Simulation summary

When TiSi2 deposited by thermal ALD (TiBr4 pulse, then Si2H6 pulse) on Si/Ti-terminated C54-TiSi2(131) (axes a < b < c) (doses: 10 Pa for 2 s then 100 Pa for 10 s, with 5 s purges) is calculated with a mean-field microkinetic model on RPBE//rev-vdW-DF2 (worse than guessing on published processes) (remark: this model missed its lab check; some by-products' volatility is assumed; saturation is unsure, as dense layers rebuild the surface; near this end, etching may be this functional's error), the T_max of the ALD window (temperature scan from 50 to 400 °C) is 375 °C.
When thermal ALD of Ni on Ni(111) from Ni(EtCp)2, then O3, then H2 (doses: 10 Pa for 2 s then 100 Pa for 10 s then 100 Pa for 10 s, with 5 s purges) is calculated with a mean-field microkinetic model on rev-vdW-DF2 (worse than guessing on published processes) (remark: this model missed its lab check; may miss an oxide, with no Hubbard U; the model has no sink for the precursor's carbon, so any that stays limits growth; no sign that the precursor is stable; the precursor may go on decomposing, so the real window may end far lower; the film may be impure; the window has gaps), the T_max of the ALD window (temperature scan from 50 to 400 °C) is 400 °C.
When thermal ALD of Cu on Cu(111) from Cu(acac)2, then O3 (doses: 10 Pa for 2 s then 100 Pa for 10 s, with 5 s purges, acac: acetylacetonate) is calculated with a mean-field microkinetic model on r2SCAN+rVV10//rev-vdW-DF2 (worse than guessing on published processes) (remark: this model missed its lab check; the growth of metal is probably false, as such processes give oxides; the precursor already loosens a ligand as it lands; the model has no sink for the precursor's carbon, so any that stays limits growth; no sign that the precursor is stable; saturation is unsure, as dense layers rebuild the surface), the T_max of the ALD window (temperature scan from 50 to 400 °C) is 350 °C.
We ran a mean-field microkinetic model on rev-vdW-DF2 (worse than guessing on published processes) on Ru grown by thermal ALD on Ru(10-11) with the Ru(DMPD)2/O2/H2 sequence (doses: 10 Pa for 2 s then 100 Pa for 10 s then 100 Pa for 10 s, with 5 s purges, dmpd: 2,4-dimethylpentadienyl) (remark: this model missed its lab check; the model has no sink for the precursor's carbon, so any that stays limits growth; no sign that the precursor is stable; saturation is unsure, as dense layers rebuild the surface; the precursor may go on decomposing, so the real window may end far lower; the film may be impure) and found that its T_max of the ALD window (temperature scan from 50 to 400 °C) is 400 °C.
We ran a mean-field microkinetic model on r2SCAN+rVV10//rev-vdW-DF2 (worse than guessing on published processes) on thermal ALD of Co on Co(0001) from Co(CH2CHCH2)(CO)3, then O2 (doses: 10 Pa for 2 s then 100 Pa for 10 s, with 5 s purges) (remark: this model missed its lab check; the growth of metal is probably false, as such processes give oxides; the model has no sink for the precursor's carbon, so any that stays limits growth; no sign that the precursor is stable; saturation is unsure, as dense layers rebuild the surface) and found that its T_max of the ALD window (temperature scan from 50 to 400 °C) is 225 °C.